At the HISS level, Nb3CN2 in Amm2 shows an average DOS within approximately ±0.4 eV of the Fermi level of 0.175 states/eV per atom.
At the GW (G₀W₀@HSE06) level, rubidium hexabromotitanate(IV) in I4/m (using the Rb2ZrBr6 cell parameters) shows a theoretical direct band gap of 4.081 eV.
According to HSE, aluminium diboride in P6/mmm has a formation energy of -0.05 eV/atom. When it is measured, the formation enthalpy is -66.94 kJ/mol (298 K).
According to GGA-PBEsol, Ga6PdLa in P4/mmm has an average volume per atom of 18.6 Å3/atom.